Calculated properties

We ran GGA-PBE on monoclinic AgCuAl<sub>3</sub> (Cm) (+2.4% uniaxial strain along [100]) and found that its computed VBM–CBM gap is 0.0 eV. We ran WC on Cs<sub>2</sub>I<sub>6</sub>LiSb (Fm-3m) (at 6 GPa) (remark: without LO-TO splitting) and found that its highest Γ-point phonon frequency is 372 cm^-1. We ran PET-OMat-S (machine-learned potential) on rhombohedral ordered In<sub>0.5</sub>Al<sub>0.5</sub>N (R3m) (at 6 GPa) and found that its atomic volume is 13 Å³ per atom. When Ba3ZrTi2O9 (P-3m1) is calculated with rigid-ion Morse (force field), the atomic volume is 13 Å³ per atom. We ran GGA-PBEsol on Mg4TiSnO8 (P2/m) (remark: without LO-TO splitting) and found that its highest Γ-point phonon frequency is 698 cm^-1. We ran HSE06@PBE on orthorhombic KBC<sub>7</sub> (Amm2) and found that its computed VBM–CBM gap is 0.7 eV. When polar orthorhombic ZrO<sub>2</sub> (+1.5% uniaxial strain along [010]) is calculated with GGA-PBE, the E<sub>strained</sub> − E<sub>unstrained</sub> is 2.349 meV atom⁻¹ and the uniaxial stress (tension positive) is 4.502 GPa. When monoclinic Co<sub>2</sub>Fe<sub>3</sub> (C2/m) is calculated with GGA-PBE, the average Co-site bond length (8 nearest neighbors) is 2.460 angstrom. When tetragonal TlSbVO<sub>4</sub> (P4<sub>3</sub>22) is calculated with r²SCAN, the magnetic moment per atom is 0.0 Bohr magnetons per atom. We ran GGA-PBEsol on spinel V<sub>3</sub>O<sub>4</sub> (-1.2% biaxial strain in the (001) plane) and found that its atomic volume is 10 Å³ per atom. We ran DFT-LDA on In2GaAlN4 (P3m1) (+1% biaxial strain in the (0001) plane) and found that its harmonic mean of the directional hole effective masses is 0.288 m₀. When monoclinic PtPd<sub>2</sub>NiSi<sub>4</sub> (Pm) is calculated with PET-OMat-S (machine-learned potential), the formation energy from the elements is -0.5 eV/atom.